rev-vdW-DF2//r²SCAN+rVV10 run on bare Cu(111) surface, tetrakis(ethylmethylamido)hafnium adsorbed on a full inhibitor layer of pyridine (bound by pyridine → C5H4N* + ½ H2; 4.7 per nm²), 1.48 nm² cell (remark: not checked against measurements) finished: adsorption energy of the intact molecule, negative when bound = -0.64 eV
rev-vdW-DF2//r²SCAN+rVV10 run on amorphous SiO2 with 4.1×10¹⁴ OH/cm², tricarbonyl(trimethylenemethane)ruthenium adsorbed on a full inhibitor layer of benzotriazole (bound by benzotriazole + OH* → C6H4N3* + H2O; 2.1 per nm²), less one molecule per cell,, 1.45 nm² cell (remark: not checked against measurements; one patch of a glass that a learned potential made; the reference layer relaxed to a lower form; the slab has a lower form) finished: adsorption energy of the intact molecule, negative when bound = -0.67 eV